Computed values

Formula	Symmetry	Case	Theory	Remark	Result
AlN (aluminum nitride)	-	zinc atom occupying an aluminum lattice site complexed with a zinc atom occupying an aluminum lattice site, charge -1, spin 1/2, about Cs symmetry, nucleus: N with 2 Al at 1.86 Å and 2 Zn at 2.03 to 2.10 Å, with the most spin	HSE06 hybrid DFT	-	isotropic part of the nitrogen-14 hyperfine tensor 15.8 MHz; axial part b of the ¹⁴N hyperfine interaction (A∥ = a_iso + 2b) 28.2 MHz; C_Q(¹⁴N) 5.33 MHz; EFG asymmetry (V_xx − V_yy)/V_zz 0.07; local spin population from Voronoi analysis 0.588 electrons; local s-channel spin population (PAW-sphere projection) 0.013 electrons
wurtzite GaN	P63mc	Fe on Ga's site next to Zn on Ga's site, charge 0, spin 2, about C1 symmetry, nucleus: N with 1 Fe at 1.95 Å and 3 Ga at 1.95 to 1.97 Å, 1.95 Å from the atom with the most spin	r²SCAN on HSE06 geometries	in a test radical the isotropic part was over 25% off the all-electron value	isotropic part of the nitrogen-14 hyperfine tensor 8.49 MHz; axial part b of the ¹⁴N hyperfine interaction (A∥ = a_iso + 2b) 1.54 MHz
h-boron nitride	-	magnesium atom occupying a boron lattice site complexed with an oxygen atom occupying a nitrogen lattice site, at the measured lattice, charge +1, spin 1/2, about Cs symmetry, nucleus: N with 3 B at 1.44 to 1.45 Å, 2.43 Å from the atom with the most spin, mean of 2 alike, the lower in isotropic coupling's size of 2 such	HSE06 hybrid DFT	-	isotropic part of the nitrogen-14 hyperfine tensor 5.00 MHz; axial part b of the ¹⁴N hyperfine interaction (A∥ = a_iso + 2b) 1.74 MHz; local spin population from Voronoi analysis 0.028 electrons; local s-channel spin population (PAW-sphere projection) 0.002 electrons; p contribution to the site's PAW-sphere spin magnetisation 0.022 electrons